[r²SCAN+U+rVV10] Rb3K3CrBr8 [C2/m]: effective density of states for holes at T = 300 K = 4.9e+20 cm⁻³, splitting between the top valence band and the next same-spin band = 0.86 eV, absolute VBM↑–VBM↓ separation = 1.69 eV
[r2SCAN] NdPdSb2 [P4/nmm], 121Sb Mössbauer spectrum: mean isomer shift δ with respect to InSb = -0.14 mm/s
[HSE06] CsPdI2Br6 [C2]: largest unsigned sphere-projected magnetic moment among palladium sites = 0.51 μB, largest unsigned sphere-projected magnetic moment among bromine sites = 0.13 μB
[r²SCAN+rVV10] TaTe5 [Cmcm]: real dielectric function ε1(633 nm) = 3.5, imaginary relative permittivity (2nk) at 633 nm = 10
[r2SCAN] Y5Sc5Sn6 [Amm2], 119Sn Mössbauer spectrum: mean isomer shift δ with respect to CaSnO3 or SnO2 = 1.78 mm/s
[r2SCAN] NaTlCa2O4 [Imma]: energy offset between the first and second valence bands = 0.08 eV
[r2SCAN] Sr2MnZn3Ge4 [P-4m2]: volume = 20.4 Å³ per atom
[r2SCAN] Li4Hg3Bi [I4/mmm]: density of states at the Fermi energy including spin-orbit interaction = 0.32 per eV per atom